First-principles data

β-Si3N4, N_i center, +1 charge state, on the 3-fold coordinated N site (N–Si = 1.73 Å)
functional: DFT (r2SCAN)
q_Bader(N) averaged over 3 atoms 2.7 Å from the defect center: -2.30 e
Si Bader charge (one atom, 2.8 Å from the defect center): 3.08 e
q_Bader(N) averaged over 2 atoms 2.9 Å from the defect center: -2.30 e
q_Bader(Si) averaged over 2 atoms 3.2 Å from the defect center: 3.08 e
q_Bader(N) averaged over 2 atoms 3.3 Å from the defect center: -2.31 e
q_Bader(N) averaged over 2 atoms 3.6 Å from the defect center: -2.27 e